{"formula": "amorphous SiO2", "case": "one NO molecule", "xc": "rev-vdW-DF2 on r2SCAN+rVV10 geometries", "remark": "not checked against measurements; a learned potential made the glass; the search can miss sites where the gas takes an electron or reacts", "barrier to permeation (highest point of the easiest path through the glass, relative to the free gas, median over 5 cells) [eV]": 0.67, "barrier to diffusion (highest point of the easiest path through the glass, relative to the lowest site, median over 5 cells) [eV]": 0.94}